## indium(III) phosphide, P-site Sn, charge state -1
PBEsol (partly with r²SCAN force constants) + T-matrix results
remark: not checked against measurements; the defect's scattering is probably a little low; a charged defect's resonance can depend on the cell's size
f_res,min from the phonon scattering phase shifts, sharp or broad resonance: 1.4 THz

## gaseous Sb(NMe2)3, name: tris(dimethylamido)antimony
binary-encounter-Bethe (BEB) theory on G0W0 levels//ωB97X-D3(BJ) results
remark: not checked against measurements
total cross section for ionization by electron impact at 8 eV: 0.0512 Å²
total cross section for ionization by electron impact at 10 eV: 1.06 Å²
total cross section for ionization by electron impact at 12 eV: 2.52 Å²
total cross section for ionization by electron impact at 15 eV: 5.60 Å²
total cross section for ionization by electron impact at 20 eV: 12.5 Å²
total cross section for ionization by electron impact at 30 eV: 22.3 Å²

## amorphous InGaZnO₄ cooled from the melt at 3 K/ps, O atom (neighbours Zn at 1.89 Å (which has 5 O), Zn at 1.94 Å (4 O), Zn at 1.99 Å (5 O), Zn at 2.10 Å (5 O)), non-defective cell, melt-quench realization 5, spectrum broadened by 1 eV, photon energies calibrated using the experimental ZnO peak
r²SCAN with a full core hole results
remark: not checked against measurements; a learned potential made the glass
peak absorption cross section at the oxygen K edge (1st peak out of 2): 1.28 Mb
O K-edge XAS peak cross-section (peak 2 of 2): 0.65 Mb

## O_i near the a-HfO₂/a-InGaZnO₄ interface, interface 1, depth 0.0 Å (a-HfO₂), coordinated by 2 O at charge +2 and by 1 Ga, 1 Hf, 1 Zn at charge -2
HISS results
remark: one site in one model; includes a wider rearrangement of the stack; the defect moves or rebonds away from this site; not converged with the cell's size; its depth differs with its charge; the same calculation in HSE06 missed its lab check
(0/-2) charge transition level above the VBM of amorphous InGaZnO₄: 1.99 eV

## single Hf adatom on 1L-WS₂
PBEsol results
remark: the same calculation in r2SCAN+rVV10 missed its lab check on metal adatoms; a closer site of lower spin may have been missed; the adatom is metastable, as it's lower once it enters or rearranges the surface; functionals disagree on its spin
ΔE_ads from the free atom (negative = exothermic): -2.466 eV

## gaseous GaCl2(NMe2), name: dichloro(dimethylamido)gallium
G0W0@ωB97X-D3(BJ)//ωB97X-D3(BJ) results
remark: not checked against measurements
ionisation energy of occupied level 2, counted from the highest, degenerate levels grouped: 11.8 eV
ionisation energy of occupied level 3, counted from the highest, degenerate levels grouped: 11.8 eV
ionisation energy of occupied level 4, counted from the highest, degenerate levels grouped: 12.4 eV
ionisation energy of occupied level 5, counted from the highest, degenerate levels grouped: 12.7 eV
ionisation energy of occupied level 6, counted from the highest, degenerate levels grouped: 13.0 eV
ionisation energy of occupied level 7, counted from the highest, degenerate levels grouped: 13.6 eV

## amorphous Al2O3 with 7.2 OH per nm², C atom (in C2H5Zn; bonded to 2 H, C and Zn) of the adsorbed product of the step O-H* + ZnEt2 → O-ZnEt* + C2H6, coverage 0.90 per nm²
HSE06 ΔSCF on r²SCAN+rVV10 geometries results
remark: not checked against measurements; one small patch, and a learned potential made the glass; the surface is metastable, as it has a lower form; the product may have lower forms
ΔE_B(C 1s) vs. C bonded to 2 H, C and Zn in the free ZnEt2 molecule: -0.06 eV

## amorphous oxide of Ga and Zn in the atomic ratio 1:2, O atom (neighbours Ga at 1.87 Å (which has 4 O), Zn at 1.94 Å (4 O), Zn at 2.02 Å (4 O), Zn at 2.06 Å (4 O)), quenched sample no. 6, free of defects
LAK ΔSCF on r²SCAN geometries results
remark: not checked against measurements; a learned potential made the glass
O 1s XPS binding energy shift vs. the mean over O atoms in the defect-free film: 0.47 eV

## titanium mononitride [Fm3̄m], Snᵢ diffusion
PBEsol on r²SCAN geometries results
remark: not checked against measurements
migration energy for three-dimensional diffusion: 2.08 eV
dissolution energy of Sn at the rate-limiting saddle point (reference: bulk tin): 16.82 eV
E_int − E_min, with E_int for the true interstitial and E_min for the lowest-energy form, on a host site: 0.84 eV
activation energy for migration as a true interstitial, with no stop on a host atom's site: 1.25 eV

## attack of H₃PO₄(aq) that breaks the Si–N bond of Si(NH₂)₂(OH)-NHSiH₃ (a cluster representing silicon nitride), +1 explicit H2O, [etchant] = 1 M, associative route
PBE0-D3(BJ)/SMD//B3LYP-D4 results
remark: this method missed its lab check; the vibrations don't confirm a saddle
first transition-state free energy with respect to infinitely separated reactants (silicon–oxygen bond formation and hydrogen transfer, 25 °C): -3.0 kJ/mol

## cassiterite (stannic oxide), complex formed by Sn-site Al and Sn-site Zn, charge -2, spin 1/2, about Cs symmetry, nucleus: O with 1 Al at 2.01 Å and 1 Sn at 2.15 Å, with the most spin
DD-PBE0 on HSE06 geometries results
isotropic hyperfine parameter a for ¹⁷O: -51.3 MHz
A_dip(¹⁷O) (A∥ = A_iso + 2A_dip): -134 MHz
nuclear quadrupole coupling constant of ¹⁷O: -14.3 MHz
N↑ − N↓ in the atom's Voronoi cell: 0.921 electrons

## Si-rich hydrogenated amorphous silicon nitride (a-SiN:H, 13 at.% H, Si₅₂N₅₆H₁₆ supercell), one Ar atom, at one cell's bottleneck, in a ring of 6 Si and 4 N atoms, centred 1.83 Å from the nearest atom of the undisturbed glass, closest contact Ar to N 2.42 Å, at the transition state
r²SCAN+rVV10 results
remark: the glass is a bond-switching model
highest harmonic frequency of the guest (host atoms fixed): 390 1/cm
2nd largest harmonic wavenumber of the guest species with the host immobilized: 280 1/cm

## CH₃NH₂ adsorbed on the Si/Ti-terminated Ti₅Si₃(0001) surface
RPBE//rev-vdW-DF2 results
remark: the same calculation in rev-vdW-DF2 missed its lab check on binding energies; the program warned about an electronic state
harmonic-oscillator adsorption free energy at 10 Pa, 200 °C: 0.40 eV
harmonic-oscillator adsorption free energy at 10 Pa, 300 °C: 0.64 eV
harmonic-oscillator adsorption free energy at 10 Pa, 400 °C: 0.88 eV

## m-phase HfO₂ (P21/c) containing scandium at 6.25% and molybdenum at 3.12% of all cations, stress-free, Hf₂₉Sc₂MoO₆₄ SQS supercell, one configuration
r2SCAN results
remark: not checked against measurements
total energy relative to the ferroelectric orthorhombic phase (Pca21): -59.7 meV per formula unit

## slab of hexagonal wurtzite Al₀.₆₇Sc₀.₃₃N(0001) in contact on both sides with the (0001) surface of short-circuited ruthenium electrodes, 8 cation planes thick, ordered alloy with zigzag chains of the rarer cation, hcp Ru strained to fit the film, abrupt single-domain model, with 1/3 N added for each outermost cation at its top interface
LDA on r²SCAN+rVV10 geometries results
remark: not checked against measurements; such voltages were far off in lab checks, mostly with the wrong sign
built-in bias V_bi (TE minus BE electron barrier, D = 0): 0.36 V

## AlH₂ adsorbed on the Al-terminated NiAl(100) surface
RPBE//rev-vdW-DF2 results
remark: the same calculation in rev-vdW-DF2 missed its lab check
E_form (ref. Al(s), H₂(g)): -0.83 eV

## Si–O bond cleavage in the hafnium silicate cluster model SiF₃–OHf(OH)₃ by F⁻ in aqueous solution, with 3 extra explicit water molecules and 1 M etchant, via an associative route
ωB97M-V/SMD//B3LYP-D4 results
remark: this method missed its lab check; includes the metal's uptake of water; the metal may hold too few waters; forms with a further bridge, which can be much lower, were left out
free energy of adduct intermediate IM3 with respect to the isolated reactants at 25 °C: -66.8 kJ/mol
Gibbs free energy of the fourth transition state (Si-O bond cleavage) relative to the separated reactants at 25 °C: -30.4 kJ/mol
Gibbs free energy of the product complex relative to the separated reactants at 25 °C: -48.4 kJ/mol

## monoclinic zirconium oxide, Zr-site Tc, net magnetization 2 μB (q = +1), 3 μB (q = 0)
DD-r²SCAN results
remark: such values missed their lab check
vertical PL energy, conduction band electron captured by the defect at q = +1: 2.26 eV
vertical photoionisation energy for electron release from charge state 0: 5.19 eV

## non-crystalline TeO₂, reaction Te-O + NH3 → Te-NH2 + H-O of one molecule with one Te-O bond, lowest among the bonds of this kind examined
r²SCAN+rVV10 results
remark: barely checked against measurements; a learned potential made the glass; probably about 0.2 eV too low, to judge by coupled cluster on molecules
transition-state energy relative to the gas-phase molecule and pristine glass: 0.61 eV

## amorphous oxide of In and Ga in the atomic ratio 1:1, O atom (bonded to 1 In and 2 Ga at 1.81 to 2.12 Å), quenched sample no. 7, free of defects
r²SCAN with semicore states results
remark: such values missed their lab check; a learned potential made the glass
nuclear quadrupole coupling constant C_Q of ¹⁷O: 5.41 MHz

## amorphous oxide of In and Zn in the atomic ratio 5:1, In atom (bonded to 5 O; 3.50 Å from the defect) at an O vacancy (charge 0; the missing O was bonded to 2 In and 1 Zn; nearest metals In at 1.2 Å, In at 2.1 Å, Zn at 2.2 Å, Zn at 3.1 Å and In at 3.4 Å)
r2SCAN results
remark: not checked against measurements; a learned potential made the glass; with the core hole its sign may differ
initial-state In 1s core-level shift (CLS) from the mean In binding energy in the defect-free film: 0.35 eV
initial-state In 1s core-level shift (CLS) from the same atom's binding energy in the pristine structure: 0.04 eV

## intermediate in aqueous HF cleavage of the Si-N bond of Si(OH)₃-NHSi(NH₂)₃, a Si3N4 cluster model, 3 further explicit waters, etchant at 1 mol/L, associative path; at this point: adduct
B3LYP-D4/C-PCM results
internuclear distance of the scissile Si–N bond to the leaving group: 2.013 Å
new Si–F bond length: 1.709 Å
∠(new ligand–central atom–leaving group): 176 degrees

## tantalum disilicide [P6₂22], C trapped at a vacancy of Si, C adjacent to 5 Si and 5 Ta
RPBE on rescaled r²SCAN geometries results
remark: not checked against measurements
interstitial C–vacancy binding energy without zero-point correction (positive = attractive): 1.82 eV
E_b(C–vacancy) for interstitial C (positive = bound, incl. r²SCAN ZPE): 1.91 eV

## the reaction RuCl2(CO)3* → RuCl2(CO)2* + CO* on Al-terminated RuAl(100) precovered with 5.6 CH3 per nm², 1.07 nm² cell
harmonic transition-state theory on optB88-vdW//rev-vdW-DF2 results
remark: the same calculation in rev-vdW-DF2 missed its lab check on clean surfaces' barriers; the layer rearranges into a higher form than its reference, and a lower one may exist; may be too fast, as any rise to the separated fragments isn't counted
log10(k_f/s⁻¹) at 200 °C: 2.8
log10(k_f/s⁻¹) at 300 °C: 4.8
log10(k_f/s⁻¹) at 400 °C: 6.2